{"compound": "CrNi2", "space_group": "#194", "system": "in the unit cell of CrRh2", "method": "PBEsol", "lowest zone-centre optic mode frequency (negative when imaginary) [1/cm]": 44.48}